First-principles data

| compound | space group | case | method | remark | result |
|---|---|---|---|---|---|
| gas-phase ligand transfer Hf(N(CH3)2)4 + Si2H6 -> HfH(N(CH3)2)3 + CH3N(CH3)SiH2SiH3 | - | - | r2SCAN-D4//ωB97X-D3(BJ) | not checked against measurements; the saddle lies below the separated products | activation enthalpy at 298 K relative to the separated reactants on the singlet surface 15.5 kJ mol⁻¹ |
| the reaction Ir(EtCp)(chd)* → Ir(chd)* + (EtCp)* on Ir(111) precovered with 5.0 O per nm² | - | 1.61 nm² cell, chd: 1,3-cyclohexadiene | harmonic transition-state theory on RPBE//rev-vdW-DF2 | an adsorbed state may be short-lived; DFT didn't follow the whole path; may be too fast, as any rise to the separated fragments isn't counted; the reactant is unbound in this method, so this means little | 200 °C forward rate constant, log10(k/s⁻¹) -6.9; 300 °C forward rate constant, log10(k/s⁻¹) -3.7; 400 °C forward rate constant, log10(k/s⁻¹) -1.4 |
| aqueous cleavage of the Si-N bond of SiCl(OH)2-NHSiH3 (a cluster model of nitride with leftover Cl) by HF with H3PO4 | - | 3 additional explicit water molecules, 1 M preassociated etchant, alternative associative pathway, not the lowest path found | ωB97M-V/SMD//B3LYP-D4 | this method missed its lab check; ωB97M-V's Si-N barriers are far below those from measured etch rates | Gibbs free energy of activation ΔG‡ at 25 °C for the greatest climb from the reactants or any previously reached minimum 51.3 kJ mol⁻¹ |
| Hf(NMe2)4 adsorbed on GaN(10-10), with one NH2 on each top Ga and one H on each top N | - | coverage 1.01 per nm², intact | HSE06-D3//r2SCAN+rVV10 | not checked against measurements | adsorbate binding energy E_b (more negative = stronger binding) -1.25 eV |
| bare Ni(111) surface | - | ordered monolayer of the carboxylic acid C11H5F17O2 (R-COOH → RCOO* + ½ H2, R = 1H,1H,2H,2H-perfluorodecyl) | rev-vdW-DF2 | this kind of calculation missed its lab check | surface density that minimises the energy per adsorbed molecule (2.4, 2.75 and 3.21 compared) 3.21 molecules/nm² |
| [Co(C6H15NO3)(H2O)2]²⁺(aq) | - | distorted octahedral, quartet, ligand bound by 3 alcohol OH and 1 amine N, protonated at coordinated alcohol O ×3; ligand, in any protonation state: triethanolamine | B3LYP-D4/C-PCM with no outer waters | - | highest harmonic frequency 3835 cm-1 |
| clean β-Ga2O3(010) surface | - | surface O atom (bonded to Mo of the adsorbate; 0.1 Å above the adsorbate-free surface's top heavy atom) beside intact adsorbed MoF6, at a coverage of 0.73/nm² | r2SCAN on r2SCAN+rVV10 geometries | the surface is metastable, as it has a lower form; partly dissociated, with a bond stretched by over 18%; at best metastable, as a reacted form is lower; a bond of the surface opens | Q_Bader of O (ground state) -0.90 e |
| wurtzite zinc(II) oxide | - | V(O)–Cu(Zn), μ_tot(q = +1) = 0 μB, μ_tot(q = 0) = 1 μB | DFT (r2SCAN) | one charge is never the lowest (negative U) | mass-weighted atomic displacement between the relaxed +1 and 0 charge states 11.12 amu^½ Å; maximum ionic displacement between the +1 and 0 charge states 0.82 angstrom |
| monoclinic HfO2 | P21/c | Sc on Hf's site next to Sc on Hf's site, charge -1, spin 1/2, about C1 symmetry, nucleus: Sc with 7 O at 2.06 to 2.26 Å, part of the defect, 2.14 Å from the atom with the most spin | hybrid DFT (HSE06) | transition-metal guests' couplings missed their lab check; this charge is never the stable one | A(⁴⁵Sc) principal value of smallest magnitude -13.3 MHz; intermediate-magnitude principal value of the ⁴⁵Sc hyperfine tensor -14.3 MHz; largest-magnitude principal ⁴⁵Sc HFCC -14.8 MHz; ⁴⁵Sc contact hyperfine coupling due to core spin polarization 1.66 MHz |
| diamond-cubic Ge | Fd-3m | Te on Ge's site, neutral, 1e20 defects/cm³ | r2SCAN + T-matrix and Boltzmann transport | this method missed its lab check; sensitive to a small gap between the defect's levels | phonon thermal conductivity at 300 K with mean free paths limited to 20 nm by boundary scattering 6.80 W m-1 K-1; phonon thermal conductivity at 300 K with mean free paths limited to 100 nm by boundary scattering 12.7 W m-1 K-1; phonon thermal conductivity at 300 K with mean free paths limited to 1000 nm by boundary scattering 20.9 W m-1 K-1 |
| Li/Al co-doped rocksalt ZnO with 25% Li and 25% Al on the cation sites | - | relaxed lattice parameters and positions (zero stress), one Zn24Li12Al12O48 SQS, no configurational averaging | DFT-PBEsol | the same calculation in HSE06 missed its lab check | theoretical band-gap energy (counting any defect levels) 2.2 eV |
| Si3Ge (P-4m2) with Bi on 1.04% of the Si sites (3.8×10²⁰ cm⁻³) | - | ordered alloy, periodic array of neutral dopants, site beside 2 Si and 2 Ge, at the undoped r2SCAN lattice, site symmetry mm2, no spin-orbit coupling | TASK on r2SCAN geometries | the same calculation in HSE06 missed its lab check; another form is close in energy, and other methods may prefer it; the sampled k-points may miss some valleys | optical effective mass of the undoped host with the same number of electrons added in a jellium background 0.431 m_0; bare free-carrier plasmon energy of the impurity-free host with the same number of added electrons in jellium 1.10 eV |
| clean (110)-oriented InP surface | - | Cl atom (bonded to Mo; Cl-Mo 2.42 Å) of intact adsorbed MoO2Cl2, at a coverage of 0.68/nm² | HSE06 ΔSCF on r2SCAN+rVV10 geometries | its lab check passed, but had no case like this; less sure, as electrons probably drifted into a level that the hole pulls down | Cl 2p3/2 binding energy (referenced to the vacuum level of the adsorbate-free surface, calibrated to one measured line) 203.13 eV |
| hydroxylated m-ZrO2(-111) at a bridging OH coverage of 4.5 nm⁻² | - | surface O atom (bonded to H and Zr; accepting an H bond from O; 0.4 Å above the adsorbate-free surface's top heavy atom) beside intact adsorbed H2O2, at a coverage of 0.75/nm² | r2SCAN on r2SCAN+rVV10 geometries | at best metastable, as a reacted form is lower; a bond of the surface opens | Q_Bader of O (ground state) -1.28 e; Bader charge on O in the core-hole state, including the charge of the hole -0.78 e |
| the reaction SiH3N(CH3)2* → SiH2N(CH3)2* + H* on Si-terminated NbSi2(10-12) precovered with 13.7 Si per nm² | - | 1.53 nm² cell | RPBE//rev-vdW-DF2 | the surface itself rearranges; the layer has a lower arrangement that the search missed; the barrier may be too high, as the path starts above the reactants' lowest state | activation energy from the adsorbed reactant 0.73 eV |
| amorphous Nb2O5 | - | one N2 molecule, at one cell's bottleneck, in a ring of 7 Nb and 7 O atoms, centred 1.93 Å from the nearest atom of the undisturbed glass, closest contact N to O 2.31 Å | r2SCAN on r2SCAN+rVV10 geometries | not checked against measurements; a learned potential made the glass; bonds of the glass change | energy barrier for permeation from the gas phase to the highest saddle point on the most favourable path through the glass 2.28 eV; migration barrier from the lowest-energy site to the highest saddle point on the most favorable path through the glass 2.23 eV |
| cyclo[C(CH2)CHCHCHCH]* → cyclo[C(CH)CHCHCHCH]* + H* on Hf/N-terminated HfN(100) | - | - | harmonic transition-state theory on rev-vdW-DF2 | this method missed its lab check on barriers | 200 °C forward rate constant, log10(k/s⁻¹) -5.4; 300 °C forward rate constant, log10(k/s⁻¹) -2.2; 400 °C forward rate constant, log10(k/s⁻¹) 0.0; common logarithm of the rate constant of the back reaction in s⁻¹ per site, at 300 °C and unit coverages 5.0; log10 of the reaction probability per gas-surface collision at 300 °C 0.0 |
| amorphous In-Ga-Zn oxide (In:Ga:Zn = 2:3:1) | - | O atom (bonded to 2 In and 1 Ga; 3.23 Å from the defect) at an O vacancy holding one H (charge +1; as H on metal; the missing O was bonded to 1 In and 2 Ga; nearest metals Ga at 1.8 Å, In at 1.9 Å, Ga at 2.8 Å, Ga at 3.3 Å and Ga at 3.4 Å) | DFT (r2SCAN) | such values missed their lab check; a learned potential made the glass | ¹⁷O NMR quadrupolar coupling parameter C_Q 5.11 MHz; quadrupolar asymmetry parameter η_Q 0.24 |
| CH3NCH2(ads) → CH3NCH(ads) + H(ads) on the Pt(111) surface | - | - | harmonic transition-state theory on rev-vdW-DF2 | this method missed its lab check on barriers | 200 °C forward rate constant, log10(k/s⁻¹) 8.4; 300 °C forward rate constant, log10(k/s⁻¹) 9.3; 400 °C forward rate constant, log10(k/s⁻¹) 10.0; common logarithm of the rate constant of the back reaction in s⁻¹ per site, at 300 °C and unit coverages 4.6; log10 of the reaction probability per gas-surface collision at 300 °C 0.0 |
| reaction NiCl2(g) + SiH3Cl(g) → NiSi(s) + Cl2(g) + H2(g) + HCl(g) | - | - | CCSD(T) with measured sublimation enthalpies and rev-vdW-DF2's formation energy of the solid | - | reaction enthalpy at 298 K 0.22 eV |
| bare Rh(111) | - | ordered monolayer of the thiol C12H23F3S (R-SH → RS* + ½ H2, R = 12,12,12-trifluorododecyl), 4.6 molecules per nm², 2 per cell | BEEF-vdW on rev-vdW-DF2 geometries | not checked against measurements | monolayer formation energy per molecule from the uncoated substrate and the vapor (negative values favorable) -2.28 eV; WF of the uncoated surface 5.36 eV |
| gallium zinc oxide (amorphous, 1 Ga per 1 Zn) | - | Ga atom (with a share of the trapped electrons; neighbours O at 1.86 and 1.94 Å; H at 1.59 Å; nearest metal Zn at 2.39 Å; 1.39 Å from the defect) at an O vacancy with one H 2.4 Å away (charge -1; as H on metal; the missing O was bonded to 1 Ga and 2 Zn; the metals nearest to the vacant site are Ga at 1.4 Å, Zn at 1.6 Å, Zn at 1.7 Å, Ga at 3.3 Å and Ga at 3.4 Å) | HSE06 ΔSCF on r2SCAN geometries | not checked against measurements; a learned potential made the glass; metals trap two of the electrons; without the cell's charged background, about 0.2 eV higher per unit of positive charge | Ga 2p binding energy relative to the average for gallium in the defect-free film -0.25 eV |
| sapphire (aluminium oxide) | - | Tc(Al), charge +2, spin 1, about C1 symmetry, nucleus: Al with 6 O at 1.84 to 1.96 Å, 3.32 Å from the atom with the most spin | r2SCAN on HSE06 geometries | the isotropic part lacks core polarization | ²⁷Al isotropic hyperfine coupling constant 7.74 MHz; b(²⁷Al) = (A_∥ − A_iso)/2 1.10 MHz |
| zircon-type hafnium orthosilicate | - | Mg(Si), chemical potentials referenced to the elemental phases | rev-vdW-DF2 with HSE06 band edges | not converged with the cell's size; not checked against measurements | E_form (E_F at midgap) 3.23 eV; preferred defect charge q with the electron chemical potential at mid-gap -2 e |